Simulation summary

- (100)-oriented TiPtAuCu surface (I-4m2, tetragonal), 11.7 Å film: MGGAC work function 4.9 eV
- (110)-oriented MgCuP surface (F-43m, cubic), 6.1 Å film: optB88-vdW ionization potential 4.0 eV
- Sc2CoAl3 (P63/mmc), neutral Co-on-Sc antisite, 36-atom cell, from the pure elements: r2SCAN+rVV10 (remark: doubtful: it includes the strain energy of another functional's geometry) formation energy 1.7 eV
- VF3 (Pm-3m), neutral V vacancy, 32-atom cell, F-rich: r2SCAN-L (remark: doubtful: it includes the strain energy of another functional's geometry) formation energy -7.1 eV
- NiWO4 (nickel(II) tungstate) (P2/c, monoclinic), (110) slab, 7.1 Å film: GGA-PBEsol (remark: not the ground state) ionization potential 7.1 eV
- pyrite-type palladium pernitride, point defect Sn_Pd, 1 in 16: r2SCAN meta-GGA (remark: doubtful) substitution energy 1.2 eV
- (100)-oriented Nb2Mo surface (I4/mmm, tetragonal), 8.0 Å film: GGA-PBEsol work function 3.8 eV
- (001)-oriented Au6Ag5Cu surface (Immm, orthorhombic), 12.1 Å film: GGA-PBEsol calculated band gap 0.0 eV
- (100)-oriented ZrTiN surface (Pmmn, orthorhombic), 9.5 Å film: PET-OMAD-S (machine-learned potential) surface energy 2.5 J/m2
- (001)-oriented Sc2SbS surface (Pnma, orthorhombic), 19.6 Å film: GGA-PBEsol density of states within about 0.2 eV of the Fermi level 0.664 states/eV per atom
- Sr2SnGe2 (P4/mbm), neutral Ge-on-Sn antisite, 30-atom cell: r2SCAN+SOC (remark: doubtful: the cell's symmetry or starting geometry may have kept it from a lower structure) density of states within about 0.4 eV of the Fermi level 0.432 states/eV per atom
- La2Ti2O7 (lanthanum dititanate) (C2/m, monoclinic), point defect V_Ti (q = 0), 33-atom cell: HSE06 hybrid DFT mean outward shift of the defect site's first shell of neighbours -0.512 Å, largest shift of a host atom 2.274 Å